First-principles data

Compound  Space group  Method  Result
B6 Ta3 Ti2  Cmmm  r2SCAN meta-GGA  Bader volume averaged over Ti sites 9.0 Å3; Bader volume averaged over Ta sites 13.0 Å3; Bader volume averaged over B sites 9.4 Å3
Ge1 In1 Y2  P2$_{1}$/m  r2SCAN meta-GGA  Bader volume averaged over Y sites 18.0 Å3; Bader volume averaged over In sites 34.0 Å3; Bader volume averaged over Ge sites 31.8 Å3
Zr5GeBi3  P63/mcm  r2SCAN meta-GGA  Bader volume averaged over Zr sites 17.2 Å3; Bader volume averaged over Ge sites 22.5 Å3; Bader volume averaged over Bi sites 31.0 Å3
Br1 K1 O3  R3m  r2SCAN meta-GGA  Bader volume averaged over K sites 20.4 Å3; Bader volume averaged over Br sites 13.0 Å3; Bader volume averaged over O sites 17.1 Å3
Cs1 F12 Mo3 Rb2  R$\bar{3}$m  r²SCAN+U  Bader volume averaged over Cs sites 32.1 Å3; Bader volume averaged over Rb sites 30.8 Å3; Bader volume averaged over Mo sites 13.0 Å3; Bader volume averaged over F sites 16.6 Å3
As2 Fr1 O8 Ta1  C2/m  r2SCAN meta-GGA  Bader volume averaged over Fr sites 42.1 Å3; Bader volume averaged over Ta sites 8.9 Å3; Bader volume averaged over As sites 8.1 Å3; Bader volume averaged over O sites 17.2 Å3
Nb2 Ti1  C2/m  r2SCAN meta-GGA  Bader volume averaged over Ti sites 12.4 Å3; Bader volume averaged over Nb sites 20.3 Å3
Li2 Nb4 O13 Sr2  I4/mmm  r2SCAN meta-GGA  Bader volume averaged over Li sites 3.2 Å3; Bader volume averaged over Sr sites 15.4 Å3; Bader volume averaged over Nb sites 8.9 Å3; Bader volume averaged over O sites 14.5 Å3